First-principles data

Yb$_{2}$AgRu$_{3}$Si$_{4}$ in C222 / TPSS (remark: 4f levels left out) / calculated band gap: 0.00 eV
LaYCdZn in P4mm / LAK / calculated band gap: 0.00 eV
Be2Si2P3Sb in C2, on the lattice of Be2Si2P3As / HSE / calculated band gap: 1.18 eV
MgIn$_{2}$S$_{4}$ in I-4 / r2SCAN50 / calculated band gap: 5.54 eV
ordered Ga$_{0.75}$Al$_{0.25}$Sb in P-43m / PBEsol+SOC (remark: doubtful: the gap is so narrow that the bands may be crossed or inverted) / calculated band gap: 0.06 eV
GaS in Pnnm / PBEsol+SOC / calculated band gap: 1.73 eV [observed: GaS (β): band gap 2.5 eV (indirect)]
ordered Mn$_{2}$Ga$_{0.5}$Al$_{0.5}$ in Cmmm, -2.4% biaxial strain in the (001) plane / SCAN+rVV10 / calculated band gap: 0.00 eV
3R-NbS$_{2}$, +1% biaxial strain in the (0001) plane / HSE06+D3(BJ) / calculated band gap: 0.00 eV [observed: unstrained NbS2 (phase not stated): band gap 0 eV (a metal, no gap)]
Ti3NbCN3 in P4mm / HSE / calculated band gap: 0.00 eV
SrY$_{2}$Ag$_{2}$Au in I4mm / r2SCAN+SOC / calculated band gap: 0.00 eV
CdSnZn$_{2}$Te$_{4}$ in I-4, -1.5% uniaxial strain along [001] / GW (G0W0@HSE06) / calculated band gap: 1.18 eV
HfPdZn$_{2}$ in P4/mmm / HSE / calculated band gap: 0.00 eV
Ca$_{4}$SeS$_{2}$Te in Pmmm / DD-r2SCANH / calculated band gap: 3.39 eV
Mg$_{2}$SiSe$_{4}$ in Fd-3m, at 1.5 GPa / r²SCAN / calculated band gap: 0.64 eV
NaYRuH$_{6}$ in F-43m / GGA-PBEsol / calculated band gap: 2.47 eV
VPd$_{2}$Zn in Cmmm / DFT-LDA / calculated band gap: 0.00 eV